Crystal, Case, Method, Remark, Result
A-La2O3, "F_O-Ge_La, charge +1, spin 1/2, on the O site with 6 La at a mean 2.73 Å, about Cs symmetry, nucleus: O with 1 Ge at 1.93 Å and 3 La at 2.50 to 2.58 Å, 1.93 Å from the atom with the most spin", DFT-HSE06, this charge is never the stable one, net p spin on the atom (in its PAW sphere) 0.102 electrons
pristine Cu(100), "Si atom (in Cl5Si2; bonded to 3 Cl and Si) of reacted Si2Cl6 (split into Cl5Si2 (on Cu) and Cl (on Cu)), coverage 0.99 per nm²", r²SCAN ΔSCF on r²SCAN+rVV10 geometries, "its lab check passed, but had no case like this; other products may be lower", "core-level Si 2p3/2 binding energy (from the Fermi level, calibrated to one measured line) 102.26 eV"
α-cristobalite SiO2(101) with 4.9 single silanols per nm², "reaction O-Ni(iPr-amd)* + H2S → O-Ni(SH)* + HiPr-amd (co-reactant's ligand exchange; following O-H* + Ni(iPr-amd)2 → O-Ni(iPr-amd)* + HiPr-amd; the grafted Ni is bonded to one O and one OH of the surface; iPr-amd = N,N'-diisopropylacetamidinato), 1.63 nm² cell", rev-vdW-DF2//r²SCAN+rVV10, r2SCAN+rVV10 missed its lab check on barriers; a lower path may exist; a spin crossing wasn't calculated; the reference surface isn't in its lowest form; the reference surface relaxed to a lower form, "activation barrier (from the adsorbed state) 0.91 eV; transition-state energy (relative to the separated reactants) 0.19 eV; reverse barrier (from the adsorbed products) 0.95 eV; overall barrier (largest rise from any state to a later one, desorption included) 1.43 eV"
hydrogen-terminated silicon (111) surface (one H per topmost atom) after replacing 5.2 hydrogen atoms per square nanometer with bromine, "recoil ejection of SiBr from the surface, kick along the outward normal to the group SiBr as a whole, which has 3 Si-Si bonds to the surface and whose Si lies 2.23 Å below the highest atom, 1.15 nm² cell at 0 K, one trajectory after a recoil of 16.42 eV, the departing fragment being the kicked atoms with any ligands that hung on them, less any that have broken away", r²SCAN molecular dynamics, -, force pulling the departing fragment back (at 82.49 fs) 1.61 eV/Å; force pulling the departing fragment back (at 95.69 fs) 1.02 eV/Å
Ga-Zn-O in the amorphous phase (Ga:Zn at. ratio 1:5), "O atom (bonded to 4 Zn; 2.73 Å from the defect) at interstitial H (charge +1; as a hydroxyl; nearest metals Zn at 2.3 Å, Zn at 2.3 Å, Zn at 2.4 Å, Zn at 2.6 Å and Zn at 2.9 Å)", LAK on r²SCAN geometries, "such values missed their lab check; a learned potential made the glass; the sign means little, as η is near 1", quadrupole coupling C_Q of ¹⁷O 2.12 MHz
solid Hf(C6H6NO)2(OiPr)2 (C6H6NO has SMILES Cc1cccc([O-])n1), "molecular crystal, space group P21/c, 8 formula units per primitive cell, hypothetical packing copied from the Ti analogue", rev-vdW-DF2, -, mean Hf-O bond length 2.025 Å; mean Hf-N bond length 2.333 Å; shortest intermolecular O-H contact 2.18 Å; shortest intermolecular C-C contact 3.26 Å; shortest intermolecular C-H contact 2.70 Å; shortest intermolecular Hf-C contact 4.18 Å
pristine Ni(111), "ordered monolayer of the phosphonic acid C7H9O3P (R-PO(OH)2 → RPO3H* + ½ H2, R = benzyl), 3.21 molecules per nm², 1 per cell", rev-vdW-DF2, this kind of calculation missed its lab check; such changes were mostly too negative, change in work function on coating -1.50 eV
hydroxylated m-ZrO2(001) slab with 7.5 bridge-bonded OH per nm² of surface, "C atom (in C9H17N2Zr; bonded to 3 H and N; C-N 1.45 Å; one of 2 alike) of the adsorbed product of the step O-H* + ZrCp(NMe2)3 → O-Zr(C5H5)(NMe2)2* + HNMe2, coverage 0.93 per nm²", r²SCAN on r²SCAN+rVV10 geometries, the product may have lower forms, "Bader charge of C (ground state) 0.37 e; Bader charge of C (with the core hole, counting its charge) -0.79 e; adsorbate's gain of Bader electrons with the core hole (which overstates the charge transfer) 0.13"